Computed values

[PBE] Cd2SeS (P-4m2), +1.5% biaxial strain in the (001) plane: lowest zone-centre optic mode frequency (negative when imaginary) = 49.76 cm^-1
[PET-MAD-S 1.6 (machine-learned potential)] WC-type NbN (P-6m2), +3% uniaxial strain along [1-100]: lowest zone-centre optic mode frequency (negative when imaginary) = 486.9 cm^-1
[PET-OMat-S+D3(BJ) (machine-learned potential)] Bi2O2Se (I4/mmm), -1.6% uniaxial strain along [001]: lowest zone-centre optic mode frequency (negative when imaginary) = 58.55 cm^-1
[PET-MAD-S 1.6 (machine-learned potential)] Ir2Pd (I4/mmm), -1.5% uniaxial strain along [001]: lowest zone-centre optic mode frequency (negative when imaginary) = 125.4 cm^-1
[PET-OMat-S (machine-learned potential)] Mo3Ti (Pm-3n): lowest zone-centre optic mode frequency (negative when imaginary) = 118.7 cm^-1
[Stillinger-Weber (force field)] HgCdSTe (P3m1), +1.5% uniaxial strain along [11-20]: lowest zone-centre optic mode frequency (negative when imaginary) = 59.75 cm^-1
[PBEsol] Sc2InAlN4 (R-3m), +1% uniaxial strain along [0001]: lowest zone-centre optic mode frequency (negative when imaginary) = 115.3 cm^-1, one-third of the trace of the high-frequency dielectric tensor = 8.554, direction-averaged n(0) = 2.925
[PBEsol] magnesium fluoride (P3_121) (remark: doubtful): lowest zone-centre optic mode frequency (negative when imaginary) = 41.68 cm^-1
[PET-OMat-S (machine-learned potential)] Ga2SbAs (P3m1): lowest zone-centre optic mode frequency (negative when imaginary) = 44.91 cm^-1
[PET-OMat-S (machine-learned potential)] CoNi2Pd2 (R3m): lowest zone-centre optic mode frequency (negative when imaginary) = 63.17 cm^-1
[MACE-MPA-0 (machine-learned potential)] Mg4SSe3 (R3m): lowest zone-centre optic mode frequency (negative when imaginary) = 44.11 cm^-1
[PBEsol] tetragonal tungsten disilicide: lowest zone-centre optic mode frequency (negative when imaginary) = 263.0 cm^-1